Vacancy-trapped chlorine in Mo (#229) was studied in r2SCAN (remark: not checked against measurements), where its log10 of the vacancy-to-host-atom ratio at which half of the chlorine is trapped at 100 °C equals -83.2, its log10 of the vacancy-to-host-atom ratio at which half of the chlorine is trapped at 400 °C equals -46.5 and its log10 of the vacancy-to-host-atom ratio at which half of the chlorine is trapped at 800 °C equals -29.4.
Within RPBE on rescaled r²SCAN geometries, Cl at a vacancy trap on the Al sublattice of Al3Ru2 (#139) (most stable of the nonequivalent Al vacancy sites) (remark: not checked against measurements) is found to have a log10 of the vacancy-to-host-atom ratio at which half of the chlorine is trapped at 100 °C of -58.5, a log10 of the vacancy-to-host-atom ratio at which half of the chlorine is trapped at 400 °C of -32.7 and a log10 of the vacancy-to-host-atom ratio at which half of the chlorine is trapped at 800 °C of -20.7.
Within r²SCAN+rVV10 on rescaled r²SCAN geometries, Cl at a vacancy trap on the Ta sublattice of Ta2N (#162) (remark: not checked against measurements; the lowest interstitial has a host atom off its site, which may take a high barrier to reach) is found to have a log10 of the vacancy-to-host-atom ratio at which half of the chlorine is trapped at 100 °C of -66.7, a log10 of the vacancy-to-host-atom ratio at which half of the chlorine is trapped at 400 °C of -37.3 and a log10 of the vacancy-to-host-atom ratio at which half of the chlorine is trapped at 800 °C of -23.7.
Cl at a vacancy trap on the Al sublattice of Al3Ti (#139) (most stable of the nonequivalent Al vacancy sites) was studied in r2SCAN (remark: not checked against measurements), where its log10 of the vacancy-to-host-atom ratio at which half of the chlorine is trapped at 100 °C equals -67.1, its log10 of the vacancy-to-host-atom ratio at which half of the chlorine is trapped at 400 °C equals -37.5 and its log10 of the vacancy-to-host-atom ratio at which half of the chlorine is trapped at 800 °C equals -23.7.
Cl at a vacancy trap on the N sublattice of ZrN (#225) was studied in PBEsol on rescaled r²SCAN geometries (remark: not checked against measurements; the small cell strains the interstitial, raising its energy), where its log10 of the vacancy-to-host-atom ratio at which half of the chlorine is trapped at 100 °C equals -78.0, its log10 of the vacancy-to-host-atom ratio at which half of the chlorine is trapped at 400 °C equals -43.0 and its log10 of the vacancy-to-host-atom ratio at which half of the chlorine is trapped at 800 °C equals -26.8.
Within r2SCAN, vacancy-trapped chlorine in Pd (#225) (remark: not checked against measurements; run without spin, though r2SCAN would give the crystal moments) is found to have a log10 of the vacancy-to-host-atom ratio at which half of the chlorine is trapped at 100 °C of -43.8, a log10 of the vacancy-to-host-atom ratio at which half of the chlorine is trapped at 400 °C of -25.2 and a log10 of the vacancy-to-host-atom ratio at which half of the chlorine is trapped at 800 °C of -16.6.
Within r2SCAN, Cl at a vacancy trap on the Pt sublattice of Al2Pt (#225) (remark: not checked against measurements; a lower, broken-up form of the interstitial isn't counted) is found to have a log10 of the vacancy-to-host-atom ratio at which half of the chlorine is trapped at 100 °C of -55.8, a log10 of the vacancy-to-host-atom ratio at which half of the chlorine is trapped at 400 °C of -30.6 and a log10 of the vacancy-to-host-atom ratio at which half of the chlorine is trapped at 800 °C of -19.0.
Cl at a vacancy trap on the Si sublattice of NiSi (#62) was studied in PBEsol on rescaled r²SCAN geometries (remark: not checked against measurements; the small cell strains the interstitial, raising its energy), where its log10 of the vacancy-to-host-atom ratio at which half of the chlorine is trapped at 100 °C equals -55.2, its log10 of the vacancy-to-host-atom ratio at which half of the chlorine is trapped at 400 °C equals -30.6 and its log10 of the vacancy-to-host-atom ratio at which half of the chlorine is trapped at 800 °C equals -19.2.